With DFT-PBEsol, we obtain for Fe3Pd3Pt2Ni2 in Pm a smallest first-neighbour distance of iron of 2.412 Å and a distance from Fe to its farthest first-shell neighbor of 2.959 Å. With DFT-r2SCAN, we obtain for magnesium lanthanum iron oxide (MgLa2FeO6) in #12 (remark: doubtful: the run may have ended in a false, metastable or unconverged electronic or spin state) a smallest first-neighbour distance of iron of 1.882 Å and a distance from Fe to its farthest first-shell neighbor of 1.883 Å. Calculations on NaAgBaFeV2O8 in #156 (-1% biaxial strain in the (0001) plane) with DFT-HSE06 (remark: doubtful: a missing or small moment may come from starting with too little spin, or none) yield a smallest first-neighbour distance of iron of 1.975 Å and a distance from Fe to its farthest first-shell neighbor of 1.979 Å. Calculations on the Sc-Fe compound ScFe5 in #191 (+4.5% shear strain between [1-100] and [11-20]) with DFT-r2SCAN (remark: doubtful) yield a smallest first-neighbour distance of iron of 2.418 Å.